First-principles data

Q: What does r²SCAN give for Fe8Al (R-3)?
A: The enthalpy of formation is -0.1 eV/atom.

Q: What does PET-OMat, harmonic, on a structure that the potential relaxed and DFT didn't give for La2MgNiO5 (P21/m)?
A: The frequency of the softest zone-centre optic mode with a machine-learning interatomic potential (negative when imaginary) is 24 cm-1, the maximum phonon frequency at Γ from a machine-learned interatomic potential (no NAC) is 581 cm-1, the minimum phonon frequency over cell-doubling q-points with a machine-learned interatomic potential (negative values denote imaginary frequencies) is 5 cm-1 and the upper limit of the phonon spectrum predicted by an ML potential is 615 cm-1.